Simulation summary

| formula | method | remark | surface-diffusion hop rate per path, lowest-barrier direction, 25 °C [s⁻¹] | surface-diffusion hop rate per path, lowest-barrier direction, 100 °C [s⁻¹] | surface-diffusion hop rate per path, lowest-barrier direction, 250 °C [s⁻¹] | surface-diffusion hop rate per path, lowest-barrier direction, 400 °C [s⁻¹] |
|---|---|---|---|---|---|---|
| isolated Co adatom on one W layer pseudomorphic with Mo(110) | transition-state theory on PBEsol with r²SCAN+rVV10's prefactor | not checked against measurements; functionals disagree on its spin; the added element's arrangement is assumed | 41 | 6200 | 1.9e+06 | 4.5e+07 |
| isolated Mo adatom on 2 ML of pseudomorphic Cu on Ru(0001) | transition-state theory on r²SCAN+rVV10 | not checked against measurements; a lower site may have been missed; the adatom is metastable, as it's lower once it enters or rearranges the surface; functionals disagree on its spin; the added element's arrangement is assumed; only a scale, as the barrier is under 3 kT | 2.3e+12 | 2.6e+12 | 2.9e+12 | 3.1e+12 |